First-principles data

W3NbSe8 in Pmm2, No. 25 was studied in GFN1-xTB (tight binding), where its N(E) within ~0.4 eV of EF equals 0.360 states/eV per atom.